DFT results

crystal, space group, functional, γ_surf [J/m2]
ScNi₃(221), No. 221, r2SCAN, 2.12
BaICl(001), No. 62, r2SCAN+rVV10, 0.19
NdScO₃(121), No. 62, r2SCAN, 1.34
Ca₂Pd₄Ge₃(150), No. 64, r2SCAN, 1.01
POBr₂F(011), No. 62, r2SCAN+rVV10, 0.09
K₂Mn₂Si₃O₉(011), No. 7, r2SCAN, 0.91
TlNbSe₂(0001), No. 187, r2SCAN, 0.19
HAsO₃(100), No. 2, r2SCAN+rVV10, 0.25